| Compound | Symmetry | Case | Functional | Remark | Result | observed |
|---|---|---|---|---|---|---|
| the reaction cyclo[C(CHC)CHCHCHCH]* → cyclo[C(CC)CHCHCHCH]* + H* on Al/Ru-terminated RuAl(110) | - | - | harmonic transition-state theory on optB88-vdW//rev-vdW-DF2 | the same calculation in rev-vdW-DF2 missed its lab check on barriers | log10(k1/s⁻¹), forward step, T = 200 °C 5.7; log10(k1/s⁻¹), forward step, T = 300 °C 7.0; log10(k1/s⁻¹), forward step, T = 400 °C 7.9; log10 of the backward rate constant in site⁻¹ s⁻¹ at 300 °C and unit coverages 7.4 | - |
| aqueous cleavage of the Si-Si bond of Si(OSiH3)(SiH3)(OH)-SiH3 (a cluster model of silicon with oxygen) by F⁻ | - | 3 added explicit waters, c(etchant) = 1 mol/L, along the associative path | ωB97M-V/SMD//B3LYP-D4 | this method missed its lab check; no saddle was found, so a constrained structure stands in for it | TS1 electronic energy relative to the free reactants (Si-F bond forms) -57.6 kJ/mol | - |
| HfF₄(1̄11) facet | - | reaction Hf(C2H5)* + 3 F* → Hf vacancy + HfF3(C2H5)(g) at a top Hf atom (originally bonded to 6 F), cell area 1.78 nm² | rev-vdW-DF2//r²SCAN+rVV10 | not checked against measurements | etch product desorption energy 2.27 eV | - |
| amorphous In-Ga-O with In:Ga = 2:1 | - | O atom (bonded to 1 In and 2 Ga; 3.77 Å from the defect) at interstitial H (charge -1; as H on metal; nearest metals In at 1.8 Å, In at 2.0 Å, Ga at 2.7 Å, In at 3.5 Å and In at 3.6 Å) | r2SCAN | not checked against measurements; a learned potential made the glass; usually not the lowest form at this charge; includes a lasting rearrangement of the glass; without the cell's charged background, about 0.2 eV higher per unit of positive charge; with the core hole its sign may differ | initial-state O 1s core-level shift (CLS) from the mean O binding energy in the defect-free film 0.02 eV; initial-state chemical shift of the O 1s XPS binding energy from the same atom's defect-free value -0.01 eV | - |
| LaAlO₃ with an amorphous structure | - | one Kr atom, site of lowest insertion energy in one supercell, nearest atom of the unperturbed glass 2.11 Å from its center, tightest contact Kr–O 2.89 Å, thermal motion neglected | r²SCAN+rVV10 | a learned potential made the glass; bonds of the glass change; counted from a lower form of the glass | net charge on the Kr atom by Bader partitioning -0.01 e; largest single-atom displacement of the glass network 1.30 Å; glass strain energy 0.48 eV | - |
| zirconium diboride(101̄0) surface | P6/mmm, hexagonal | AlB₂-type structure, 16.5 Å thick slab, stepped surface, 3.17 × 7.10 Å surface cell | r2SCAN | r2SCAN probably overstates the clean faces' magnetism | workfunction 4.17 eV | ZrB2 (P6/mmm): work function = 3.69 eV (extrapolated to 0 K from linear high-temperature dependence) |
| distorted form of the adsorbate-free c-TaN(100) surface | - | surface Ta atom (bonded to 5 N, and to I of the adsorbate; 0.6 Å below the adsorbate-free surface's top heavy atom; one of 2 alike) beside reacted HI (split into I (on Ta) and H (on Ta)), 0.65 nm⁻² coverage | PBEsol ΔSCF on r²SCAN+rVV10 geometries | its lab check passed, but had no case like this; the thin slab distorts; the surface is metastable, as it has a lower form; the slab is probably too thin, so it may be 0.4 eV off; its calibration, in a metal, may not carry over; other products may be lower | Ta 4f7/2 core-level binding energy (CLBE, Fermi-level reference, aligned to one measured peak) 23.65 eV | - |
| tetragonal strontium titanium oxide | I4/mcm, tetragonal | missing Ti atom, M_tot = 1 μ_B at q = -1, M_tot = 0 μ_B at q = -2, metastable state at q = -1 | HISS + one-dimensional multiphonon theory with HSE06 coupling | one charge is never the lowest (negative U); depends on the cell's size; may include a distortion of the host itself; such values missed their lab check badly, and real capture can be far faster | electron capture cross section by direct multiphonon emission at 300 K for the defect in charge state -1 3.7e-19 cm² | - |
| Ta5N6 | P63/mcm | interstitial H, most stable site, H next to 1 N, host N displaced off the lattice sites, H taken from H2 gas | RPBE on rescaled r²SCAN geometries | not checked against measurements; the real crystal is probably full of vacancies, unlike this ideal one | solution energy without ZPE correction 0.86 eV; dissolution energy with r2SCAN zero-point correction 1.06 eV | - |
| wurtzite AlN | P63mc | Re on Al's site, net spin 0 μB at charge 0 and 1 μB at charge -1, in a metastable form at charge -1 | r²SCAN + one-dimensional multiphonon theory with HSE06 coupling | such values missed their lab check badly, and real capture can be far faster | electron capture cross section by direct multiphonon emission at 300 K for the defect in charge state 0 1.3e-15 cm² | - |
| platinum silicide | Pnma, orthorhombic | MnP structure with b < a < c, sheared on the (010) plane in the [100] direction, remaining stresses relaxed to zero | RPBE | the same calculation in r2SCAN missed its lab check; in r2SCAN the structure is unstable, or nearly so, even before it's strained; another distortion may set in much earlier; the structure may change to another form before the highest stress; earlier instabilities weren't tested; the crystal gives way abruptly | theoretical shear strength at the first true-stress peak 6.38 GPa | - |
| gold | Fm3̄m, cubic | Si at a substitutional site | r2SCAN | - | QTAIM atomic charge q(Si) 0.56 e; Si site moment, m(Si) 0 μ_B; V_rel -2.0 Å^3; nearest Si–Au separation 2.81 Å | - |